Simulation summary

interstitial molecular O$_2$ in amorphous indium gallium oxide (In:Ga = 1:2), at a site beside a void where it rests at charge 0 as a triplet O2 molecule, with O bonded to no metal, and O bonded to no metal
functional: DD-PBE0
remark: a learned potential made the glass; not checked against measurements, and a related check on crystals missed; one site in one model
(0/-2) CTL below the CBM: 1.48 eV
(0/-1) CTL below the CBM: 1.92 eV
(-1/-2) CTL below the CBM: 1.04 eV

amorphous InGaZnO4 of low density (5.53 g/cm³), In atom (with a share of the trapped electrons; neighbours O at 2.22, 2.23 and 2.26 Å; H at 1.82 Å; nearest metal In at 2.84 Å; 1.82 Å from the defect) at an O vacancy holding one H (charge -1; as H on metal; the missing O was bonded to 4 In; nearest metals In at 1.9 Å, In at 2.0 Å, In at 2.5 Å, In at 2.7 Å and Ga at 3.6 Å)
functional: r²SCAN
remark: a learned potential made the glass; metals trap two of the electrons, and in HSE06 such forms are almost never as stable as charge +1; includes a lasting rearrangement of the glass
increase in s-electron count within the atomic sphere relative to the same atom without the defect: 0.12

wurtzite GaN with Lu on 16.7% of the cation sites, (0001) film at -1% biaxial strain, one quasi-random Ga40Lu8N48 cell
functional: DFT-LDA
remark: not checked against measurements
static dielectric constant perpendicular to c at fixed strain: 10.07
low-frequency dielectric constant for E ∥ c, clamped cell: 11.55

amorphous Ga-Zn oxide (Ga:Zn = 1:5), O atom (bonded to 1 Ga and 3 Zn; 3.38 Å from the defect) at an O vacancy (charge +2; the missing O was bonded to 1 Ga and 2 Zn; nearest metals Zn at 2.3 Å, Zn at 2.6 Å, Zn at 2.7 Å, Zn at 2.7 Å and Ga at 3.1 Å)
functional: HSE06 on r²SCAN geometries
remark: such values missed their lab check; a learned potential made the glass; includes a lasting rearrangement of the glass
nuclear quadrupole coupling constant C_Q of ¹⁷O: -3.44 MHz

an antiparallel bilayer of H-WTe2 on H-MoTe2 midway between AbA BaB and AbA CbC stacking, sites lettered from the bottom, anions in capitals, strained to a common lattice
functional: r²SCAN+rVV10
remark: not checked against measurements
E − E(AbA BaB): 35.28 meV per unit cell
vertical distance between the nearest atomic planes of adjacent layers: 3.738 Å
potential step ΔV (upper minus lower vacuum): 31.9 mV

α-AlF3 in R-3c, interstitial C
functional: r²SCAN
remark: the spin is unsure; a lower state may be missing
C local moment for q = -1 (PAW sphere): 0.43 Bohr magnetons

the reaction CHCHCCCH2CHC* + O* → CCHCH2CCCHC* + OH* on Ir(111)
functional: harmonic transition-state theory on rev-vdW-DF2
remark: this method missed its lab check on barriers; a much lower path may exist
log10 of the site-normalized forward rate constant in s⁻¹ at unit coverages, 200 °C: -3.7
log10 of the site-normalized forward rate constant in s⁻¹ at unit coverages, 300 °C: -0.7
log10 of the site-normalized forward rate constant in s⁻¹ at unit coverages, 400 °C: 1.4
300 °C reverse rate constant per site at unit coverages, log10(k/s⁻¹): 3.4

gas-phase reaction HfI4 + Si(NH2)(OSiH3)3 → Hf(NH2)I3 + SiI(OSiH3)3, second reactant: a molecular model of an amino group on oxide; surface modeled: silicon oxynitride
functional: transition-state theory with Eckart tunneling on PW6B95-D3(BJ)//ωB97X-D3(BJ)
remark: not checked against measurements; the pair has a much lower bound form, so the molecule may stay on the site instead; another of the model's groups binds in the highest saddle, which may lie too low
log10(k$_∞$/cm³ molecule⁻¹ s⁻¹) at 100 °C: -19.0
log10(k$_∞$/cm³ molecule⁻¹ s⁻¹) at 200 °C: -18.8
log10(k$_∞$/cm³ molecule⁻¹ s⁻¹) at 300 °C: -18.6
log10(k$_∞$/cm³ molecule⁻¹ s⁻¹) at 400 °C: -18.4

AlH(CH$_3$)I on Al-terminated γ-TiAl(110)
functional: rev-vdW-DF2
remark: some starts fell apart, so it may be short-lived
aluminum–hydrogen bond length in the adsorbate: 1.80 Å
aluminum–iodine bond length in the adsorbate: 2.84 Å

reaction of aqueous HF with Si(SiH$_3$)(OH)$_2$-H (a cluster model of silicon) that breaks the Si-H bond, 3 further explicit waters, etchant at 1 mol/L, associative path
functional: r²SCAN-D4/SMD//B3LYP-D4
remark: this method missed its lab check; the change with temperature is unreliable
base-10 logarithm of the per-bond Eyring rate in s⁻¹ at 80 °C and an etchant concentration of 1 mol L⁻¹: 4.5

the gas-phase ion-pair formation e⁻ + BHBr → BBr⁺ + H⁻ + e⁻
functional: PBE0-D3(BJ)//ωB97X-D3(BJ)
remark: not checked against measurements
thermochemical reaction threshold ΔE(0 K): 11.82 eV

β-Si3N4 in P63/m, Pt on Si's site, charge -1, spin 1/2, about C1 symmetry, nucleus: N with 2 Si at 1.66 Å and 1 Pt at 2.12 Å, 2.12 Å from the atom with the most spin
functional: HSE
nitrogen-14 hyperfine interaction tensor eigenvalue closest to zero: 37.3 MHz
¹⁴N A-tensor eigenvalue of intermediate magnitude: 37.8 MHz
¹⁴N hyperfine A-tensor eigenvalue with the largest absolute value: 68.7 MHz
core polarisation term of the ¹⁴N isotropic HFCC: -9.70 MHz

amorphous TiO$_2$ with 4.1 OH/nm², reaction MoCl5 → MoCl4* + Cl* (with one of the surface's O pulled off it and onto the Mo), 1.46 nm² cell
functional: rev-vdW-DF2//r²SCAN+rVV10
remark: r2SCAN+rVV10 missed its lab check on barriers; a higher saddle may lie on the way; one patch of a glass that a learned potential made; other bonds change too
transition-state energy referenced to the reactants at infinite separation: -1.11 eV

the gas-phase dissociation Ir(EtCp)(CO)⁺ → Ir(EtCp) + CO⁺
functional: ωB97M-V//ωB97X-D3(BJ)
remark: not checked against measurements
dissociation energy (T = 0 K): 10.35 eV

hexagonal La$_2$O$_3$, $\mathrm{V_{La}}$-mediated $\mathrm{Sn_{La}}$ diffusion, path: the lowest for long-range travel within one plane, charge -2
functional: r²SCAN
remark: a rival form or path lies close; depends on the cell's size; not checked against measurements
migration barrier at a hydrostatic volumetric strain of -1.5%: 1.644 eV
migration barrier at a hydrostatic volumetric strain of +1.5%: 1.319 eV
migration energy at -2% biaxial strain in the (001) plane: 1.567 eV
lowest migration barrier over all orientations with uniaxial stress along [100] giving -1% strain: 1.423 eV
lowest migration barrier over all orientations with uniaxial stress along [100] giving +1% strain: 1.489 eV

Rh(C2H5) adsorbed on Al/Rh-terminated RhAl(110)
functional: RPBE//rev-vdW-DF2
remark: the same calculation in rev-vdW-DF2 missed its lab check
formation energy with Rh(s), CH$_4$(g) and H$_2$(g) as reference states: 2.22 eV

single Cu adatom on Ru(0001) with 0.25 ML Mg substituted into the top layer
functional: RPBE
remark: the same calculation in r2SCAN+rVV10 missed its lab check on metal adatoms; the added element's arrangement is assumed
adsorption energy relative to the free atom (negative = bound): -2.953 eV

one Ru atom on a suspended 1H-MoS$_2$ monolayer having a single upper-face S vacancy, with 2% biaxial tensile strain
functional: rev-vdW-DF2 on r²SCAN+rVV10 geometries
remark: the same calculation in r2SCAN+rVV10 missed its lab check
depth of the deepest binding site below the free-atom energy (positive if bound): 5.14 eV
transition-state energy relative to the isolated atom, for passage through the sheet: -2.22 eV
energy of the most strongly bound site measured from the adatom state on the pristine sheet: -1.85 eV
saddle-point energy for permeation through the sheet, relative to an adatom on the pristine sheet: 1.07 eV

*CH$_2$CHCH$_2$ → *CH$_2$CCH$_2$ + *H on theta-CuAl$_2$(001) (Al-terminated)
functional: optB88-vdW//rev-vdW-DF2
remark: not checked against measurements
reaction energy relative to isolated adsorbed species, without coadsorbate interactions: 0.37 eV

dissociation of CH$_2$C(CH)CH* into CHC(CH)CH* and H* on Si-terminated hexagonal MoSi$_2$(10$\bar{1}$1)
functional: harmonic transition-state theory on rev-vdW-DF2
remark: this method missed its lab check on barriers; a much lower path may exist
log10 of the forward rate coefficient in s⁻¹ at 200 °C: 3.7
log10 of the forward rate coefficient in s⁻¹ at 300 °C: 5.3
log10 of the forward rate coefficient in s⁻¹ at 400 °C: 6.4
300 °C reverse rate constant per site at unit coverages, log10(k/s⁻¹): 5.4

the aqueous oxidation of the Si-Ge bond of SiH2(OH)-GeH3 (a cluster model of SiGe) by H2O2, 3 further explicit waters, etchant at 1 mol/L, multistep oxidation
functional: ωB97M-V/SMD//B3LYP-D4
remark: this method missed its lab check
ΔG$_{RC}$ relative to isolated reactants (T = 25 °C): 24.8 kJ/mol
Gibbs free energy of the first intermediate (adduct) relative to the separated reactants at 25 °C: 86.0 kJ/mol
ΔG(IM2) relative to isolated reactants (adduct, T = 25 °C): 37.3 kJ/mol
Gibbs energy of the third transition state relative to the separated reactants (Ge-O forms, Si-Ge breaks, O-O breaks and H transfer, 25 °C): 89.5 kJ/mol
Gibbs free energy of the product complex relative to the separated reactants at 25 °C: -445.6 kJ/mol

the reaction 2 RuCl4(g) + 3 SiHCl3(g) + 7 H2(g) → Ru2Si3(s) + 17 HCl(g)
functional: r²SCAN+rVV10//rev-vdW-DF2
remark: this method missed its lab check, putting depositions too far uphill
reaction energy without zero-point or thermal corrections: 0.22 eV
free energy of reaction, ΔG$_r$, at 200 °C and a partial pressure of 1 bar for each gas: -2.97 eV
free energy of reaction, ΔG$_r$, at 300 °C and a partial pressure of 1 bar for each gas: -3.64 eV
free energy of reaction, ΔG$_r$, at 400 °C and a partial pressure of 1 bar for each gas: -4.30 eV

amorphous In-Ga oxide (In:Ga = 1:1), O atom (neighbours Ga at 1.86 Å (which has 3 O), In at 2.21 Å (6 O), In at 2.21 Å (6 O), In at 2.40 Å (6 O); 3.1 Å from the defect) at an O vacancy (charge +1; the missing O was bonded to 1 In and 2 Ga; nearest metals Ga at 1.7 Å, In at 1.9 Å, Ga at 2.5 Å, Ga at 3.3 Å and In at 3.4 Å)
functional: r²SCAN
remark: not checked against measurements; a learned potential made the glass; this form is never the stable one in HSE06
oxygen-17 isotropic hyperfine coupling (HFC): -25.3 MHz
oxygen-17 principal hyperfine parameter A of smallest magnitude: -18.1 MHz
intermediate-magnitude ¹⁷O A-tensor principal component: -18.3 MHz
principal ¹⁷O HFCC (largest in magnitude): -39.4 MHz

amorphous SiO$_2$ with 4.1 Si-CH$_3$ groups/nm², MoCl5 adsorbed, 1.45 nm² cell
functional: transition-state theory on r²SCAN+rVV10
remark: not checked against measurements; one patch of a glass that a learned potential made; the slab may have a lower form
Arrhenius parameter E$_a$ of molecular desorption at 250 °C: 0.41 eV
lg(A/s⁻¹) for desorption of the undissociated molecule, T = 250 °C: 16.7
base-10 logarithm of the rate constant for desorption of the intact molecule in s⁻¹ at 150 °C: 11.8
base-10 logarithm of the rate constant for desorption of the intact molecule in s⁻¹ at 250 °C: 12.7

rhombohedral LaAlO$_3$ in R$\bar{3}$c, $\mathrm{V_{O}}$-$\mathrm{V_{Al}}$, in its lowest form at each charge
functional: HSE
remark: rough, as the host's stress is far from linear; the supercell may bias an open shell's anisotropy; not checked against measurements
strain derivative of the defect formation energy, dE_f/dε, for biaxial tension in the (001) plane, q = -2, E$_F$ at the VBM: -94 meV/%
strain derivative of the defect formation energy for uniaxial stress along [100] (tensile strain positive), charge state -2, E$_F$ at the VBM, minimum over defect orientations: -82 meV/%
formation energy change per unit tensile strain under [100] uniaxial stress, highest value over orientations, q = -2, E$_F$ at the valence band maximum: 12 meV/%

clean Cu(111) surface, hydridodimethylaluminium adsorbed, 0.88 nm² cell
functional: r²SCAN+rVV10
shortest aluminum–copper distance, from the molecule to the surface: 2.50 Å
shortest hydrogen–copper distance, from the molecule to the surface: 1.59 Å
largest Al-H bond stretch on adsorption: 15 %
Q$_{Bader}$(adsorbate): 0.22 e

SnF$_4$(001) slab, reaction Sn(CH3)2* + F* + Al(CH3)3(g) → Sn(CH3)3* + AlF(CH3)2(g) at a top Sn atom (originally bonded to 6 F), 1.65 nm² cell
functional: rev-vdW-DF2//r²SCAN+rVV10
remark: not checked against measurements; a state may be metastable
ΔE of ligand uptake: -0.96 eV

a free-standing (100) film of 6 cation layers cut from polar orthorhombic (Pca21) HfO2, polar axis c, 1×2 cell, bare, doped with 1 Si for Hf per 51 Å² cell, dopants in the outermost cation layer
functional: r²SCAN+rVV10
remark: not checked against measurements; the doped film is only metastable
Si dopant formation energy with α-cristobalite as the source and m-HfO$_2$ as the sink: -0.104 eV per Si
vacuum-level offset of the doped film minus that of the undoped film (dopant-side face relative to the opposite face): -0.04 eV

surface Si vacancy on Si/Ti-terminated TiSi(001) (FeB structure), ideal cut, lowest-energy termination
functional: r²SCAN
remark: not checked against measurements; may include the magnetism of the slab's underside; uses lower magnetic states in which it wasn't relaxed; this ideal face wouldn't be stable in equilibrium
Vineyard prefactor for hopping along [010]: 240 THz
imaginary frequency at the top of the migration barrier along [010], given as a positive number: 2.5 THz

layered hexagonal (held flat) Al0.75Sc0.25N with B on 2.08% of the cation sites, stress-free, one quasi-random Al35Sc12BN48 cell
functional: DFT-LDA
remark: not checked against measurements
a lattice parameter: 3.354 Å
unit-cell edge c: 4.227 Å

amorphous HfO$_2$ with 6.7 OH/nm², methoxo(methyl)bis(methylcyclopentadienyl)hafnium adsorbed on a full inhibitor layer of aniline (bound by aniline + OH* → C6H6N* + H2O; 4.2 per nm²), less one molecule per cell,, 1.19 nm² cell, gas at 10 Pa
functional: transition-state theory on r²SCAN+rVV10
remark: not checked against measurements; one patch of a glass that a learned potential made; with estimated vibrations
log10 θ$_{eq}$ of the intact molecule at 250 °C, neglecting reactions: -7.0

clean NiSi(010) surface (indexed in Pnma with b as the shortest axis), F atom (in F5W; bonded to W; F-W 1.89 Å) of reacted WF6 (split into F5W (on Si) and F (on Si)), coverage 0.89 per nm²
functional: RPBE ΔSCF on r²SCAN+rVV10 geometries
remark: its lab check passed, but had no case like this; the thin slab distorts; the surface is metastable, as it has a lower form; other products may be lower
binding energy E$_b$ of the fluorine 1s level with respect to the Fermi energy after calibration to one experimental line: 685.09 eV